Calculated properties

Formula; Symmetry; Case; Method; Remark; Result
CO2 adsorbed on a free monolayer of WSe2; -; coverage 0.66 per nm², intact; rev-vdW-DF2//r2SCAN+rVV10; not checked against measurements; binding energy to the surface (negative if bound) -0.15 eV
amorphous In-Ga-Zn-O (In:Ga:Zn = 3:1:2); -; "O atom (bonded to 2 In and 2 Zn; 3.77 Å from the defect) at interstitial H (charge +1; as a hydroxyl; nearest metals In at 2.6 Å, In at 2.6 Å, In at 2.7 Å, Ga at 2.8 Å and Ga at 2.9 Å)"; r²SCAN; "such values missed their lab check; a learned potential made the glass"; "¹⁷O NMR quadrupolar coupling parameter C_Q -2.39 MHz; quadrupolar asymmetry parameter η_Q 0.41"
(001)-oriented SrRuO3/P4mm-BaTiO3/SrRuO3 heterostructure with SrO-terminated electrodes under short-circuit boundary conditions; -; 17 cation planes thick, ending in TiO2, cubic perovskite SrRuO3 strained to fit the film, abrupt single-domain model, with Zr in place of all the outermost cations at its top interface, polarized toward the top interface; TASK on r2SCAN+rVV10 geometries; not checked against measurements; change in conduction band offset at the top electrode relative to the stoichiometric interface 0.32 eV
gaseous MoF2(NH2); -; name: amidodifluoromolybdenum; ωB97M-V//ωB97X-D3(BJ); "not checked against measurements; a ground state's spin is unsure"; "adiabatic electron affinity (EA_a) 0.76 eV; vertical detachment energy (VDE) of the anion 0.78 eV"
V_O+H complex in a-GaZnO with Ga:Zn = 1:5; -; -1 charge state, H–Zn bond lengths 1.74 Å and 1.76 Å, shortest H···O distance 2.64 Å; r²SCAN; "a learned potential made the glass; this method's wavenumbers just missed their lab check"; "highest harmonic wavenumber of H 1378 cm^-1; q_Bader(H) -0.45 e"
OH-terminated amorphous Al2O3 (7.2 OH nm⁻²); -; N atom (bonded to 2 C and Si, and to Al of the surface) of intact adsorbed trimethyl(pyrrolidino)silane, surface coverage 0.90 nm⁻²; r2SCAN on r2SCAN+rVV10 geometries; "one small patch, and a learned potential made the glass; the surface is metastable, as it has a lower form; a bond of the surface opens"; "ground-state Bader charge of N -1.51 e; atoms-in-molecules (AIM) charge on N with the core vacancy present and its charge counted -1.31 e; Bader electrons gained by the adsorbate upon core-hole creation (overestimates the charge transfer) 0.11"
monoclinic hafnium(IV) oxide; P2_1/c; vacancy–Al defect pair (V_O–Al_Hf), charge +2, spin 1/2, on the O site with 3 Hf at a mean 2.08 Å, about C1 symmetry, nucleus: O with 3 Hf at 2.06 to 2.15 Å, 2.73 Å from the atom with the most spin; r2SCAN on HSE06 geometries; -; "¹⁷O quadrupole coupling constant -0.99 MHz; spin density integrated over the atom's Voronoi cell 0.028 electrons"
Hf0.5Zr0.5O2 in the monoclinic P21/c phase with cation-site fractions of 12.5% Y and 6.25% Ti and a compensating O-site vacancy fraction of 3.12%; -; σ = 0, single SQS configuration, Hf13Zr13Y4Ti2O62; DFT-LDA; not checked against measurements; ε_∞ (mean) 5.06
reaction Si2H6* → 2 SiH3* on Si-terminated hexagonal MoSi2(10-11); -; -; optB88-vdW//rev-vdW-DF2; "the same calculation in rev-vdW-DF2 missed its lab check; the saddle is mainly another motion than the bond's breaking"; "activation energy from the adsorbed reactant 0.94 eV; transition-state energy relative to the gas-phase reactant 0.47 eV"
•N≡Ga3 center near the SiO2 interface with polar GaN surfaces; -; 1.0 Å into the GaN from interface 2, the N face, (000-1), of GaN against SiO2, total charge 0, reaction: among the atoms of N-H + H′2, a step that breaks H-H and forms N-H and Si-H; HSE; "one path at one site in one model; not checked against measurements"; energy change of the reaction (products minus reactants) 0.01 eV
NH3* + F* → NH2* + HF* step on the (111) surface of Rh; -; -; RPBE//rev-vdW-DF2; not checked against measurements; reaction energy with each species adsorbed separately 0.16 eV
methylated amorphous SiO2 (a model of SiOCH), with 2.8 Si-CH3 and 1.4 OH per nm²; -; reaction butanal → C4H8O(CH3)* (in which the surface's Si-C bond parts, with what it took from the surface in brackets), 1.45 nm² cell, gas at 10 Pa; transition-state theory on optB88-vdW//r2SCAN+rVV10; "r2SCAN+rVV10 missed its lab check on sticking probabilities; one patch of a glass that a learned potential made; the slab may have a lower form; with estimated vibrations"; "log10 of net reaction events per site per second at 150 °C, disregarding competing reactions -23.9; log10 of net reaction events per site per second at 250 °C, disregarding competing reactions -19.5; log10 of net reaction events per site per second at 350 °C, disregarding competing reactions -16.5; log10 of net reaction events per site per second at 450 °C, disregarding competing reactions -14.3"